| crystal | space group | case | theory | lattice parameter along the a axis [Å] | unit cell dimension c [Å] | mean dopant–neighbour distance over the 4 closest atoms [Å] | per-atom volume change ΔV/V0 [%] |
|---|---|---|---|---|---|---|---|
| ZnIn2S4 (zinc indium sulfide) | I4_1/amd, tetragonal | aluminum-on-zinc substitution, substituted fraction x = 1/4 | PBEsol | 7.542 | 10.46 | 2.302 | 0.348 |